Zn₄Pd₂Pt₃ (P-3m1), (11-20) facet, 4.3 Å film by r2SCAN+D3(BJ)-ATM -> surface energy 1.7 J/m2
SrHN (Pnma), (010) facet, 7.8 Å film by LDA (remark: doubtful: it includes the strain energy of another functional's geometry) -> surface energy 0.9 J/m2
D024 Pd₃Zr, (0001) facet, 6.9 Å film by r²SCAN -> surface energy 1.8 J/m2
Al₃GaBAs₅ (R3m), (11-20) facet, 7.8 Å film by LDA (remark: doubtful: it includes the strain energy of another functional's geometry) -> surface energy 0.7 J/m2
Y3PtAl3Ge2 (P-62m), (10-10) surface, 18.0 Å film by MACE-MPA-0 (machine-learned potential) -> surface energy 1.1 J/m2
SnSi4C2Ge3 (Imm2), (100) surface, 5.2 Å film by HSE06 (remark: doubtful: it includes the strain energy of another functional's geometry) -> surface energy 1.1 J/m2
PbCa₂ (Pnma), (100) facet, 11.0 Å film by PET-OMat-S+D3(BJ) (machine-learned potential) -> surface energy 0.8 J/m2
ordered CdS₀.₂Te₀.₈ (I-4m2), (100) facet, 9.0 Å film by MACE-MPA-0 (machine-learned potential) -> surface energy 0.2 J/m2